Computed values

A Se atom occupying a Cl lattice site in NaCl [Immm, #71] (under +0.75% of biaxial strain in the (110) plane, 1 in 16) was studied in revTPSS, where its total spin magnetic moment of the cell equals 1 μ_B and its maximum atom-resolved spin moment equals 0.496 μ_B. A neutral N vacancy in In2Al2NP3 [P3m1] (32-atom cell) was studied in r²SCAN (remark: doubtful: the moment doesn't fit the electron count, so bands are partly filled on this k-mesh), where its total spin magnetic moment of the cell equals 0.778 μ_B and its maximum atom-resolved spin moment equals 0.034 μ_B. Within rev-vdW-DF2, an In atom occupying a Zn lattice site in Ag2ZnSiS4 [Pc, #7] (1 in 4) is found to have a total spin magnetic moment of the cell of 0.912 μ_B and a maximum atom-resolved spin moment of 0.218 μ_B. Within PBEsol, neutral In on the P site (site 1 of 4) in In2GaP3 [Pmm2, #25] (24-atom cell) (remark: doubtful: the moment doesn't fit the electron count, so bands are partly filled on this k-mesh) is found to have a total spin magnetic moment of the cell of 0.779 μ_B and a maximum atom-resolved spin moment of 0.122 μ_B. Within PBEsol, the neutral Zn vacancy (site 1 of 4) in Mg3CdZn4O8 [P3m1, #156] (48-atom cell) (remark: doubtful: the moment doesn't fit the electron count, so bands are partly filled on this k-mesh) is found to have a total spin magnetic moment of the cell of 1.269 μ_B and a maximum atom-resolved spin moment of 0.273 μ_B. A Pd atom occupying a Cu lattice site in 2H beta-CuCNS (1 in 8) was studied in PBEsol (remark: doubtful), where its total spin magnetic moment of the cell equals 0.177 μ_B and its maximum atom-resolved spin moment equals 0.054 μ_B. Within HSEsol, a neutral N-on-C antisite in a sheet of CoC4N2H4Cl2 (26-atom cell) is found to have a total spin magnetic moment of the cell of 7 μ_B and a maximum atom-resolved spin moment of 2.670 μ_B. Within PBEsol, a Ni atom occupying a Co lattice site in tetragonal Ba2CoSi2O7 (1 in 4) is found to have a total spin magnetic moment of the cell of 11 μ_B and a maximum atom-resolved spin moment of 2.487 μ_B. Within vdW-DF-C09, the neutral Mn vacancy in MnCl4 [C2/c, #15] (30-atom cell) is found to have a total spin magnetic moment of the cell of 15 μ_B and a maximum atom-resolved spin moment of 2.711 μ_B. Ir substituting for Al in chalcopyrite CuAlS2 [I-42d] (1 in 8) was studied in r²SCAN, where its total spin magnetic moment of the cell equals 2 μ_B and its maximum atom-resolved spin moment equals 0.943 μ_B. Mg substituting for Li in layered LiRhO2 [R-3m] (1 in 13) was studied in r²SCAN+rVV10 (remark: doubtful), where its total spin magnetic moment of the cell equals 0.926 μ_B. Within r²SCAN, a Hf atom occupying a Tl lattice site in Na2TlFeO4 [P2/m, #10] (1 in 4) (remark: doubtful) is found to have a total spin magnetic moment of the cell of 0.001 μ_B and a maximum atom-resolved spin moment of 3.960 μ_B.